We ran r2SCAN+U on quadruple perovskite Cr<sub>4</sub>Mn<sub>3</sub>LaO<sub>12</sub> and found that its rms atomic displacement of lanthanum per Cartesian direction at 0 K is 0.031 angstrom, its rms atomic displacement of manganese per Cartesian direction at 0 K is 0.040 angstrom, its rms atomic displacement of chromium per Cartesian direction at 0 K is 0.034 angstrom and its rms atomic displacement of oxygen per Cartesian direction at 0 K is 0.052 angstrom.

We ran r2SCAN+rVV10 on Ba2LaInS5 (Cmc21) (at 600 K) and found that its phonon thermal conductivity in the a direction inside one 100 nm grain is 1.1 W m⁻¹ K⁻¹, its κ<sub>L</sub> along b in a single 100 nm grain is 0.40 W m⁻¹ K⁻¹ and its κ<sub>L</sub> along c in a single 100 nm grain is 0.49 W m⁻¹ K⁻¹.

When SnH<sub>5</sub>C<sub>2</sub>PO<sub>3</sub> (No. 9) is calculated with r2SCAN+rVV10 and r2SCAN (remark: signs depend on the cell's orientation), the piezoelectric modulus e<sub>11</sub> is 0.22 C/m2, the piezoelectric modulus e<sub>12</sub> is 0.00 C/m2, the piezoelectric modulus e<sub>13</sub> is 0.19 C/m2, the piezoelectric modulus e<sub>15</sub> is -0.08 C/m2, the piezoelectric modulus e<sub>24</sub> is 0.01 C/m2 and the piezoelectric modulus e<sub>26</sub> is -0.05 C/m2.

We ran r²SCAN on ZnCdMg<sub>2</sub>O<sub>4</sub> (No. 121) and found that its E<sub>form</sub> is -2.1 eV atom⁻¹.

When p-type carriers in hexagonal As2 Ni1 Tm2 (P63/mmc) is calculated with r2SCAN+SOC (remark: The undoped crystal's own electrons and holes change the coefficient by 10 μV/K or more up to 10²¹ per cm³ at 300 K, up to 10²¹ at 600 K and up to 10²¹ at 900 K, and the second set's often at heavier doping and lower temperature too. Those values, of which some even have their sign reversed, hang on the overlap, and on giving electrons and holes the same relaxation time. r2SCAN can close a real gap. In the DFT code and without spin-orbit coupling, HSE06 gives these bands no gap), the S (900 K, doping 1e+18 cm⁻³) is -25 μV/K, the S (900 K, doping 1e+19 cm⁻³) is -25 μV/K, the S (900 K, doping 1e+20 cm⁻³) is -24 μV/K and the S (900 K, doping 1e+21 cm⁻³) is -9 μV/K.

We ran HSE06+SOC on valence-band holes in MgAg<sub>2</sub>SiTe<sub>4</sub> (No. 121) and found that its S (600 K, doping 1e+18 cm⁻³) is 550 μV/K, its S (600 K, doping 1e+19 cm⁻³) is 358 μV/K, its S (600 K, doping 1e+20 cm⁻³) is 195 μV/K and its S (600 K, doping 1e+21 cm⁻³) is 90 μV/K.

When monoclinic lanthanum tantalate (No. 14) (300 K) is calculated with r²SCAN, the median speed of the phonons responsible for heat conduction along the hardest heat-flow direction is 1.4 km s⁻¹ and the median τ of heat-carrying phonons along the direction of lowest κ is 3.8 ps.

We ran HSE on FeCuP<sub>2</sub>O<sub>7</sub> (No. 1) and found that its high-frequency dielectric constant ε<sub>∞</sub> is 4.07, its refractive index n is 2.02, its birefringence is 0.580, its normal-incidence reflectance below the band gap is 0.114 and its clamped-ion polarisability is 14.6 Å³ per formula unit.

When ZnMg<sub>2</sub>N<sub>2</sub> (No. 139) is calculated with r2SCAN+SOC (remark: The undoped crystal's own electrons and holes change the coefficient by 10 μV/K or more up to 10¹⁸ per cm³ at 600 K and up to 10¹⁹ at 900 K, and the second set's often at heavier doping and lower temperature too. Those values, of which some even have their sign reversed, hang on the gap, and on giving electrons and holes the same relaxation time. r2SCAN usually makes a gap too narrow. HSE06 gives these bands a gap of 1.33 eV), the intrinsic Seebeck coefficient at 600 K is -217 μV/K and the intrinsic Seebeck coefficient at 900 K is -138 μV/K.

When BiCa<sub>4</sub>PO (No. 107) is calculated with r²SCAN, the upper limit of the phonon spectrum is 450 cm-1, the highest zone-center longitudinal optical phonon frequency is 418 cm-1, the phonon band centre is 190 cm-1, the Θ<sub>D</sub> from the first moment of the phonon DOS is 364 K, the width of the widest forbidden frequency range between phonon bands is 10 cm-1 and the zero-point energy (ZPE) is 35.3 meV atom⁻¹.

When the 2p core orbital of phosphorus in cubic indium phosphide (No. 216) (reference: CoP, in space group 62) is calculated with r²SCAN, the E<sub>B</sub> referred to the valence-band maximum (VBM) is 127.63 eV, the BE shift is -1.87 eV, the core-level shift in the initial-state approximation is -2.19 eV and the relaxation contribution to the binding energy shift is 0.31 eV.

We ran r²SCAN on D019 Fe3Sn (P63/mmc) and found that its average linear thermal expansion coefficient at 100 K is 10.8 ppm/K, its average linear thermal expansion coefficient at 200 K is 14.5 ppm/K, its average linear thermal expansion coefficient at room temperature is 15.4 ppm/K, its average linear thermal expansion coefficient at 400 K is 15.8 ppm/K, its average linear thermal expansion coefficient at 500 K is 16.0 ppm/K and its average linear thermal expansion coefficient at 700 K is 16.1 ppm/K.

When Pd<sub>5</sub>HfSi (No. 123) is calculated with r²SCAN, the Hf c-axis RMS displacement at 298 K is 0.069 angstrom, the root mean square atomic displacement (Hf, ⊥ c, 298 K) is 0.066 angstrom, the Pd c-axis RMS displacement at 298 K is 0.066 angstrom, the root mean square atomic displacement (Pd, ⊥ c, 298 K) is 0.068 angstrom, the Si c-axis RMS displacement at 298 K is 0.072 angstrom and the root mean square atomic displacement (Si, ⊥ c, 298 K) is 0.069 angstrom.

When NaCl-type terbium nitride is calculated with HSE, the intrinsic Seebeck coefficient at 600 K with DOS scattering is -528 μV/K and the intrinsic Seebeck coefficient at 900 K with DOS scattering is -380 μV/K.

When holes in HfTiO4 (I-4m2) is calculated with HSE06+SOC, the (PF/τ)_max (300 K) is 11 ×10¹⁰ W/(m K² s), the (PF/τ)_max (600 K) is 27 ×10¹⁰ W/(m K² s) and the (PF/τ)_max (900 K) is 43 ×10¹⁰ W/(m K² s).

We ran r²SCAN on Sr<sub>6</sub>YRhB<sub>6</sub>O<sub>18</sub> (No. 148) (remark: without LO-TO splitting) and found that its highest phonon wavenumber at q = 0 (without LO–TO splitting) is 1317 cm-1.

We ran r2SCAN+U and HSE06 on V<sub>4</sub>MgO<sub>8</sub> (No. 6) and found that its static k value is 27.

When GeSeS (No. 14) is calculated with r2SCAN+rVV10, the gravimetric heat capacity at constant volume (298 K) is 0.369 J g⁻¹ K⁻¹.

We ran r2SCAN+SOC on electron carriers in ScBiS<sub>3</sub> (No. 11) (remark: The undoped crystal's own electrons and holes change the coefficient by 10 μV/K or more up to 10¹⁸ per cm³ at 900 K, and the second set's often at heavier doping and lower temperature too. Those values hang on the gap, and on giving electrons and holes the same relaxation time. r2SCAN usually makes a gap too narrow. HSE06 gives these bands a gap of 1.39 eV) and found that its S (900 K, doping 1e+18 cm⁻³) is -566 μV/K, its S (900 K, doping 1e+19 cm⁻³) is -449 μV/K, its S (900 K, doping 1e+20 cm⁻³) is -252 μV/K and its S (900 K, doping 1e+21 cm⁻³) is -59 μV/K.

When InPO4 (I41/amd) (at 600 K) is calculated with r²SCAN, the phonon frequency below which 50% of the heat is carried for a grain size of 100 nm is 100 cm-1 and the phonon frequency below which 90% of the heat is carried for a grain size of 100 nm is 356 cm-1.

When Ba2ZnRhO6 (Fm-3m) is calculated with r2SCAN and HSE06, the frequency of the most intense IR-active phonon is 543 cm-1, the integrated intensity of the strongest infrared absorption band is 5109 km/mol, the sum of infrared (IR) band intensities is 11912 km/mol and the maximum polar LO phonon wavenumber is 661 cm-1.

We ran r2SCAN+U on sarcopside-type nickel phosphate (600 K) and found that its percentage ratio of third-order to harmonic forces under classical thermal sampling is 19, its percentage contribution of four-phonon processes to the scattering of heat-carrying phonons is 8 and its coherence contribution to lattice thermal conductivity in percent is 13.

When perovskite calcium stannate is calculated with r²SCAN, the ∂P<sub>a</sub>/∂T at constant strain at room temperature is 3.0 MPa/K, the thermal pressure coefficient along the b axis at room temperature is 4.1 MPa/K and the temperature derivative of thermal pressure in the c direction at room temperature is 4.3 MPa/K.

When electron carriers in CaSeF<sub>6</sub> (No. 148) is calculated with HSE06+SOC, the S (600 K, doping 1e+18 cm⁻³) is -794 μV/K, the S (600 K, doping 1e+19 cm⁻³) is -595 μV/K, the S (600 K, doping 1e+20 cm⁻³) is -397 μV/K and the S (600 K, doping 1e+21 cm⁻³) is -202 μV/K.